platinum germanide (Pt3Ge5) (Pnma) was studied in DFT-r2SCAN, where its formation energy equals -0.36 eV per atom.
Within DFT-r2SCAN, the Co-Ni-Ir-Pt compound Co3NiIr5Pt (Pm) is found to have a bulk modulus of 285 GPa.
Within r2SCAN+rVV10, SnMoN (P-3) is found to have a density of 6.37 g/cm³, an energy above competing phases of 154 meV/atom, a cohesive energy of 5.01 eV/atom and a states at Fermi level of 0.32 per eV per atom.
Within r2SCAN+rVV10, PtI2Br2 (Cmmm) is found to have a formation energy of -0.26 eV per atom.
manganese titanium nitride (MnTiN) (P4/nmm) was studied in DFT-r2SCAN, where its density equals 5.81 g/cm³, its cohesive energy equals 5.44 eV/atom and its states at Fermi level equals 0.527 per eV per atom.
BaHg2(AsO4)2 (R-3) was studied in DFT-r2SCAN, where its volume equals 14.2 Å³ per atom.
Within DFT-PBEsol, lithium copper scandium nitride (Li2CuScN2) (R-3m) is found to have a bulk modulus of 133 GPa.
GaZnNi3MnBaGeAs (P4/nmm) was studied in DFT-r2SCAN, where its formation energy equals -0.53 eV per atom.